Simulation summary

Formula  Case  Theory  Remark  Electrostatic potential jump from the vacuum below to the vacuum above [mV]
ZrS2-supported SnSSe layer (S-Sn-Se bottom to top) in the registry halfway between AbC AbC and AbC BcA  site letters run upward, cations lowercase and anions uppercase, layers constrained to equal in-plane lattice constants  optB86b-vdW  not checked against measurements  308.8
a bilayer of HfSSe (S-Hf-Se from the bottom) on GaSe in AbbA AbC stacking  sites lettered from the bottom, anions in capitals, strained to a common lattice  optB86b-vdW  not checked against measurements  -150.9